Simulation summary

formula & case & functional & remark & result \\
\hline
surface reaction C2H5(ads) → C2H4(ads) + H(ads) on ScSi(010) with mixed Sc/Si termination (c < a < b) & - & RPBE//rev-vdW-DF2 & not checked against measurements & surface reaction energy ΔE, each adsorbate in its own cell 0.42 eV \\
bare tungsten(110) & reaction SiMe2(NMe2)2 → SiMe2(NMe2)* + NMe2* (SiMe2(NMe2)2 = bis(dimethylamino)dimethylsilane), lateral cell area: 1.13 nm² & optB88-vdW//r2SCAN+rVV10 & not checked against measurements & E(adsorbed products) − E(separated reactants), with the surface annealed -2.83 eV \\
MoOBr* dissociation to MoBr* + O* at the (111) surface of molybdenum & - & r2SCAN+rVV10//rev-vdW-DF2 & this method puts whole depositions too far uphill & surface reaction energy ΔE, each adsorbate in its own cell 0.12 eV \\
amorphous SiO2 with 4.1 OH per nm² & reaction O-[C5H13O2Si]* + Mo(NtBu)2(NMe2)2 → O-Mo(NtBu)2(NMe2)* + [C5H13O2Si]NMe2 (Mo(NtBu)2(NMe2)2 = bis(tert-butylimido)bis(dimethylamido)molybdenum) at a full inhibitor layer of trimethoxy(propyl)silane (bound by Si(nPr)(OMe)3 + H* → SiC5H13O2* + CH4O; 2.8 per nm²), less one molecule per cell,, 1.45 nm² cell & rev-vdW-DF2//r2SCAN+rVV10 & not checked against measurements; one patch of a glass that a learned potential made; the slab has a lower form & ΔEr for forming the adsorbed products from the non-interacting reactants 1.23 eV \\
NHNH* dissociation to NHN* + H* at the (111) surface of iridium & - & optB88-vdW//rev-vdW-DF2 & not checked against measurements & surface reaction energy ΔE, each adsorbate in its own cell -0.09 eV \\
CCOH* dissociation to CCO* + H* at the (10-15) surface of ruthenium & - & optB88-vdW//rev-vdW-DF2 & not checked against measurements & surface reaction energy ΔE, each adsorbate in its own cell -0.36 eV \\
NH2NH* dissociation to NHNH* + H* at the (111) surface of nickel & - & optB88-vdW//rev-vdW-DF2 & not checked against measurements & surface reaction energy ΔE, each adsorbate in its own cell 0.19 eV \\
splitting of adsorbed Ta(NH2)Cl4 into adsorbed Ta(NH2)Cl3 and one chlorine adatom on the nitrogen-terminated (10-11) plane of epsilon-phase TaN & - & optB88-vdW//rev-vdW-DF2 & this method puts whole depositions too far uphill; a bond is so stretched that an adsorbate may be little more than its pieces & surface reaction energy ΔE, each adsorbate in its own cell -1.33 eV \\